Within r²SCAN+D4, AuCl2 (space group P-1) is found to have a formation enthalpy of -0.4 eV atom⁻¹.

CaF6Fe (space group P-1) was studied in r²SCAN+U, where its formation enthalpy equals -2.9 eV atom⁻¹.

Within HSE06, Tm2O3 (space group C2/m) is found to have a formation enthalpy of -3.8 eV atom⁻¹. Measurements on Tm2O3 (C-type (bcc), Ia-3) find a formation enthalpy of -1889 kJ/mol (298.15 K).

Ti2NiAl5Si2 (space group I4/mmm) (no spin) was studied in r²SCAN, where its formation enthalpy equals -0.5 eV atom⁻¹.

Within rev-vdW-DF2, Ti2CCl2 (space group P-3m1) is found to have a formation enthalpy of -1.5 eV atom⁻¹.

Within r²SCAN+rVV10, Br6Na2Pt (space group P-31m) is found to have a formation enthalpy of -1.0 eV atom⁻¹. Experiment gives Br6Na2Pt (phase not stated) a formation enthalpy of -221.8 kcal/mol (298 K).

Within r²SCAN+D4, LiCuNbO4 (space group C2/c) is found to have a formation enthalpy of -2.2 eV atom⁻¹.

AgBaIn (space group P-6m2) was studied in r²SCAN, where its formation enthalpy equals -0.4 eV atom⁻¹.

MnNpF6 (space group P21/m) was studied in r²SCAN, where its formation enthalpy equals -3.6 eV atom⁻¹.

Within r²SCAN+U, Li2MoO5Y2 (space group P-1) is found to have a formation enthalpy of -2.8 eV atom⁻¹.

F4NRe (space group I4) was studied in r²SCAN+rVV10, where its formation enthalpy equals -1.9 eV atom⁻¹.

CsMnPt2 (space group I-42d) was studied in GGA-PBE, where its formation enthalpy equals 0.5 eV atom⁻¹.

Within r²SCAN, Hf5NiSn3 (space group P6_3/mcm) is found to have a formation enthalpy of -0.5 eV atom⁻¹.

Within r²SCAN, Ni3Pt3V2 (space group R-3m) is found to have a formation enthalpy of -0.3 eV atom⁻¹.

Within r²SCAN, Ir2Sr2Zn (space group Immm) is found to have a formation enthalpy of -0.4 eV atom⁻¹.

Cl5KRb2V (space group P4/mmm) was studied in r²SCAN+rVV10, where its formation enthalpy equals -2.1 eV atom⁻¹.